First-principles data

loss of one H atom from adsorbed CH3CH2CH2 to the surface, forming CH3CHCH2* and H*, on Si-terminated TiSi2 (C54) (111) | harmonic transition-state theory on r2SCAN+rVV10//rev-vdW-DF2 (remark: the same calculation in rev-vdW-DF2 missed its lab check on barriers) | log10 of the forward rate constant in s⁻¹ at 200 °C: -0.7 | log10 of the forward rate constant in s⁻¹ at 300 °C: 1.7 | log10 of the forward rate constant in s⁻¹ at 400 °C: 3.4 | log10 of the reverse reaction rate per site in s⁻¹ at unit coverages and 300 °C: 5.5
the reaction SiHF* → SiH* + F* on Si-terminated hexagonal MoSi2(10-11) | harmonic transition-state theory on r2SCAN+rVV10//rev-vdW-DF2 (remark: the same calculation in rev-vdW-DF2 missed its lab check on barriers) | log10 of the forward rate constant in s⁻¹ at 200 °C: 8.3 | log10 of the forward rate constant in s⁻¹ at 300 °C: 9.0 | log10 of the forward rate constant in s⁻¹ at 400 °C: 9.5 | log10 of the reverse reaction rate per site in s⁻¹ at unit coverages and 300 °C: 7.2
HfHN* → HfH* + N* on the Hf/N-terminated HfN(100) surface | harmonic transition-state theory on rev-vdW-DF2 (remark: this method missed its lab check on barriers; the program warned about an electronic state; the saddle has no imaginary mode on a rigid slab) | log10 of the forward rate constant in s⁻¹ at 200 °C: -17.7 | log10 of the forward rate constant in s⁻¹ at 300 °C: -12.3 | log10 of the forward rate constant in s⁻¹ at 400 °C: -8.6 | log10 of the reverse reaction rate per site in s⁻¹ at unit coverages and 300 °C: 13.0
reaction Ir(EtCp)(cod)* → Ir(cod)* + (EtCp)* on Ir(111) precovered with 0.6 (EtCp) per nm², 1.61 nm² cell, cod: 1,5-cyclooctadiene | harmonic transition-state theory on rev-vdW-DF2 (remark: this method missed its lab check on clean surfaces' barriers; a lower path, on which other bonds change too, may exist; the saddle is mainly another motion than the bond's breaking; may be too fast, as any rise to the separated fragments isn't counted) | log10 of the forward rate constant in s⁻¹ at 200 °C: 0.9 | log10 of the forward rate constant in s⁻¹ at 300 °C: 3.0 | log10 of the forward rate constant in s⁻¹ at 400 °C: 4.6
AlFI(ads) → AlI(ads) + F(ads) on NiAl(110) with mixed Al/Ni termination | harmonic transition-state theory on r2SCAN+rVV10//rev-vdW-DF2 (remark: the same calculation in rev-vdW-DF2 missed its lab check on barriers) | log10 of the forward rate constant in s⁻¹ at 200 °C: 3.7 | log10 of the forward rate constant in s⁻¹ at 300 °C: 5.3 | log10 of the forward rate constant in s⁻¹ at 400 °C: 6.5 | log10 of the reverse reaction rate per site in s⁻¹ at unit coverages and 300 °C: 12.0
the reaction PhEt* + O* → cyclo[C(CHCH3)CHCHCHCHCH]* + OH* on Mo(321), PhEt: ethylbenzene | harmonic transition-state theory on r2SCAN+rVV10//rev-vdW-DF2 (remark: the same calculation in rev-vdW-DF2 missed its lab check on barriers) | lg(kf/s⁻¹) at 200 °C, site-normalised, unit coverages: 0.8 | lg(kf/s⁻¹) at 300 °C, site-normalised, unit coverages: 2.9 | lg(kf/s⁻¹) at 400 °C, site-normalised, unit coverages: 4.3 | log10 of the reverse reaction rate per site in s⁻¹ at unit coverages and 300 °C: 0.7
cleavage of hydrogen from surface-bound CH3C(CH2)NH2, with CH2C(CH2)NH2 and H both staying adsorbed, on CoSi2(111) terminated by silicon | harmonic transition-state theory on RPBE//rev-vdW-DF2 | log10 of the forward rate constant in s⁻¹ at 200 °C: 4.4 | log10 of the forward rate constant in s⁻¹ at 300 °C: 5.9 | log10 of the forward rate constant in s⁻¹ at 400 °C: 6.9 | log10 of the reverse reaction rate per site in s⁻¹ at unit coverages and 300 °C: 7.3 | log10 of the reactive uptake coefficient per gas-surface collision at T = 300 °C: -8.7
surface reaction cyclo[C(CH2CH3)(O)CCCHCH](ads) → cyclo[C(CH2CH3)(O)CCCCH](ads) + H(ads) on Ru(10-15) | harmonic transition-state theory on optB88-vdW//rev-vdW-DF2 (remark: the same calculation in rev-vdW-DF2 missed its lab check on barriers) | log10 of the forward rate constant in s⁻¹ at 200 °C: 5.7 | log10 of the forward rate constant in s⁻¹ at 300 °C: 7.1 | log10 of the forward rate constant in s⁻¹ at 400 °C: 8.0 | log10 of the reverse reaction rate per site in s⁻¹ at unit coverages and 300 °C: 6.8